Simulation summary

compound	symmetry	case	functional	remark	result
CH2NC adsorbed on Si-terminated IrSi(011) (axes b < a < c)	-	-	rev-vdW-DF2	this method missed its lab check	formation energy referenced to gas-phase CH$_{4}$, NH$_{3}$ and H$_{2}$ 2.85 eV
parallel-aligned WSe$_{2}$ bilayer undergoing in-plane interlayer translation from AbA BcB to AbA CaC registry	-	at +1% biaxial strain, sites lettered from the bottom, anions in capitals	rev-vdW-DF2	not checked against measurements	unit-cell parameter frozen at the single-layer value for the imposed strain 3.332 Å; change in the electrostatic potential step (top vacuum minus bottom vacuum) 114.6 mV; switchable 2D polarisation (half the magnitude of the change in vertical dipole per unit area) 0.507 pC/m; 2D elastic stiffness c$_{11}$ (single layer) 115.8 N/m; 2D elastic stiffness c$_{12}$ (single layer) 21.3 N/m
e + Ni(CO)$_{2}$ → CO + Ni(CO)+ + 2e (dissociative ionization, gas phase)	-	-	r2SCAN-D4//ωB97X-D3(BJ)	not checked against measurements	minimum energy thermochemically required for the reaction at 0 K 10.33 eV
Y-doped wurtzite Al$_{0.75}$Sc$_{0.25}$N with Y on 16.7% of cation sites	-	(0001) film at +3% biaxial strain, one quasi-random Al28Sc12Y8N48 cell	HSE06 on r2SCAN+rVV10 geometries	this method missed its lab check	computed bandgap energy (counting any defect levels) 3.64 eV
InGaZnO$_{4}$	P2/m	complex formed by N substituting for O and N substituting for O, Ga and Zn ordered in rows, charge +3, spin 1/2, on the O site with 2 Ga and 2 Zn at a mean 1.99 Å and the O site with 1 Ga and 3 In at a mean 2.15 Å, about Cs symmetry, nucleus: N with 1 N at 1.18 Å and 1 Ga at 1.98 Å, part of the defect, 1.18 Å from the atom with the most spin	DD-PBE0 on HSE06 geometries	-	¹⁴N Fermi contact hyperfine constant 3.12 MHz; b(¹⁴N) in A∥ = a + 2b 16.8 MHz; e²Qq/h (¹⁴N) 4.03 MHz; Voronoi atomic spin population ρ 0.284 electrons
diamond cubic Si	Fd-3m	Ge on Si's site next to interstitial C, charge +1, spin 1/2, about Cs symmetry, nucleus: C with 3 Si at 1.77 to 1.85 Å, part of the defect and with the most spin	DD-PBE0 on HSE06 geometries	sensitive to the k-mesh	Voronoi atomic spin population ρ 0.464 electrons
gas-phase bond fission of TaCl$_{5}$ yielding TaCl$_{4}$ + Cl	-	-	ωB97M-V//ωB97X-D3(BJ)	not checked against measurements	0 K bond dissociation energy 3.52 eV
Gd–Ce co-doped polar o-phase HfO$_{2}$ (Pca2_1) with Gd on 12.5% and Ce on 6.25% of cation sites, compensated by vacancies on 3.12% of O sites	-	stress-free, one quasi-random Hf26Gd4Ce2O62 cell	r2SCAN+rVV10	the polar phase is strongly distorted	effective coordination of Gd atoms 6.8; average bond length of Gd 2.324 Å; effective coordination of Hf atoms 6.6; average bond length of Hf 2.129 Å; effective coordination of Ce atoms 7.6; average bond length of Ce 2.318 Å
gallium zinc oxide (amorphous, 2 Ga per 1 Zn)	-	Zn atom (neighbours O at 1.93, 1.95, 2.08 and 2.10 Å; H at 1.79 Å; nearest metal Zn at 2.94 Å; 1.79 Å from the defect) at interstitial H (charge 0; as H on metal; nearest metals Zn at 1.8 Å, Zn at 1.9 Å, Zn at 2.8 Å, Zn at 3.1 Å and Ga at 3.3 Å)	DFT-r2SCAN	a learned potential made the glass; the isotropic part lacks core polarization; this form is never the stable one in HSE06	contact hyperfine coupling to the Zn-67 nucleus -45.8 MHz; principal ⁶⁷Zn hyperfine coupling constant of smallest magnitude -28.8 MHz; intermediate-magnitude principal value of the ⁶⁷Zn hyperfine tensor -48.9 MHz; largest-magnitude principal component of the zinc-67 hyperfine interaction -59.6 MHz
amorphous SiO2 with 4.1 OH per nm²	-	C atom (in C4H12N, which has no bond to the surface; bonded to N and 3 C) of reacted tBuNH2 (turned into C4H12N (with H from the slab, with no bond to the surface)), coverage 0.69 per nm²	PBEsol ΔSCF on r2SCAN+rVV10 geometries	not checked against measurements; one small patch, and a learned potential made the glass; the surface is metastable, as it has a lower form; other products may be lower	core-level C 1s binding-energy shift (relative to C bonded to N and 3 C in gaseous tBuNH2) 0.91 eV
gas-phase reaction SeEt2 + H2O → SeEt(OH) + C2H6	-	-	r2SCAN-D4//PBE0-D3(BJ)	not checked against measurements	ΔH(298 K) of reaction 53.9 kJ/mol
Mo$_{2}$N	I4$_{1}$/amd	randomly distributed substitutional Al on Mo sites, 6.2 per 100 lattice sites, or 9% of the Mo sites	r2SCAN on PBEsol geometries	the perfect host distorts too; even the perfect host changes shape in PBEsol, so it may not keep this structure	density of states at the Fermi level 0.50 states/(eV atom)